Calculated properties

AuSn (P21/m) by DFT (r2SCAN) -> density of states within about 0.2 eV of the Fermi level 0.395 states/eV per atom, mean Fermi velocity 10.72 10⁵ m/s
Ti3Cu4 (I4/mmm), biaxially strained by -1% in the (001) plane by DFT (r2SCAN) -> lowest optical phonon at the zone centre (negative if imaginary) 118.1 cm⁻¹
AuCu4Sb (F-43m) by TM -> density of states within about 0.2 eV of the Fermi level 0.220 states/eV per atom
Pd2Au (C2/c) by DFT (r2SCAN) -> density of states within about 0.2 eV of the Fermi level 1.612 states/eV per atom, Drude plasma energy (mean over directions) 4.560 eV, resistivity times mean free path, ρλ (mean over directions) 8.275 10⁻¹⁶ Ω m², energy relative to the I4/mmm structure 21.90 meV/atom
Li6PN (P-3m1), 2 + 2 superlattice by PBEsol+D3(BJ) -> calculated band gap 0.30 eV
TaMo (Fd-3m) by hybrid DFT (HSE06) -> formation energy -0.08 eV/atom
Rh4NiPtAl6 (I4/mmm) by DFT (PBEsol) -> volume 13.1 Å³/atom
CdBe5S4Te2 (P3m1) by PBEsol+SOC (remark: doubtful: it includes the strain energy of another functional's geometry) -> formation energy -0.63 eV/atom